First-principles data

1. Ge [Fd-3m], cleavage through a sheet of P on Ge sites in the (111) plane, 1.79 P per nm² or 1 per 4 primitive cells of the plane, neutral cell, cut between atomic planes 2.46 Å apart: r2SCAN meta-GGA cohesive stress at a rigid separation of 2.2 Å 1.92 GPa
2. hexagonal Ru [#194], cleavage along a (0001) plane doped with Ta at Ru sites, 3.95 Ta atoms/nm² (1 per 4 primitive surface cells), charge-neutral supercell, cleaved between atomic layers 2.13 Å apart: r2SCAN meta-GGA cohesive stress at a rigid separation of 2.2 Å 7.85 GPa
3. orthorhombic TiSi [#62], cleavage along the (011) plane, FeB type structure in the b < c < a setting, separation across a 0.62 Å gap, Si/Si terminations: r2SCAN meta-GGA (remark: r2SCAN probably overstates the clean faces' magnetism) cohesive stress at a rigid separation of 0.15 Å 15.3 GPa, cohesive stress at a rigid separation of 0.3 Å 25.2 GPa, cohesive stress at a rigid separation of 0.45 Å 30.9 GPa, cohesive stress at a rigid separation of 0.6 Å 33.1 GPa, cohesive stress at a rigid separation of 0.65 Å 33.2 GPa, cohesive stress at a rigid separation of 0.8 Å 32.2 GPa
4. cubic Cu [#225], cleavage along a (111) plane doped with Ru at Cu sites, 9.04 Ru atoms/nm² (1 per 2 primitive surface cells), charge-neutral supercell, cleaved between atomic layers 2.06 Å apart: r2SCAN meta-GGA cohesive stress at a rigid separation of 0.25 Å 21.2 GPa, cohesive stress at a rigid separation of 0.45 Å 25.2 GPa, cohesive stress at a rigid separation of 0.65 Å 24.0 GPa, cohesive stress at a rigid separation of 0.9 Å 20.0 GPa, cohesive stress at a rigid separation of 1.4 Å 11.4 GPa, cohesive stress at a rigid separation of 2.2 Å 4.26 GPa